Simulation summary

With DFT (r2SCAN), we obtain for a neutral magnesium-on-silver antisite defect (Mg$_{Ag}$) (5-fold site) in tetragonal Ba$_{2}$MgAg$_{3}$Sn$_{4}$ (No. 115) (pure-element reservoirs, 30-atom supercell) a formation energy of -0.14 eV.

With DFT-PBEsol, we obtain for a neutral Ba vacancy (site 3 of 3) in KBa3Nb4O12 (P4/mmm) (40-atom cell, from the pure elements) (remark: doubtful) a formation energy of 3.60 eV.

With DFT (LDA), we obtain for rhombohedral Sc$_{5}$CuSe$_{2}$S$_{6}$ (No. 160) (remark: doubtful: it includes the strain energy of another functional's geometry) a formation energy of -1.81 eV/atom.

Calculations on tetragonal La$_{2}$Cu$_{3}$PtGe$_{4}$ (No. 115) with DFT (r2SCAN) yield a density of states within about 0.4 eV of the Fermi level of 0.406 states/eV per atom.

Calculations on a (1 0 0) slab of tetragonal PtZn$_{3}$ (No. 139) (t$_{film}$ = 3.7 Å) with r2SCAN+SOC (remark: doubtful) yield a work function of 3.57 eV.

With DFT (r2SCAN), we obtain for monoclinic ordered BaVNiAs$_{0.5}$P$_{1.5}$ (No. 5) a density of 5.516 g/cm³, a mean distance to the nearest neighbour of 2.531 Å, a lattice constant a of 5.562 Å, a lattice constant b of 12.88 Å, a lattice constant c of 5.563 Å and a β of the conventional cell of 90.03 °.

Calculations on the (010) surface of MnFeB2 (Amm2) (8.7 Å film) with MS-PBEl yield a work function of 4.19 eV.

With DFT (r2SCAN), we obtain for copper-site chromium (Cr$_{Cu}$) in chalcopyrite CuAlTe$_{2}$ (site fraction 1/8) a lattice constant a of 6.075 Å, a lattice constant c of 12.03 Å, a mean distance from the doped site to its 4 nearest neighbours of 2.719 Å and a change in volume per atom of 1.337 %.